Calculated properties

Pu2Br2Cl3 in C2/m
functional: r2SCAN+U
V/N: 27 Å3/atom

Sr3Ag3Zn8 in Immm
functional: r2SCAN
CIE 1976 lightness: 87
CIELAB a* (+ red, − green): 3
b* (CIELAB color): 2
CIELAB chroma C*: 4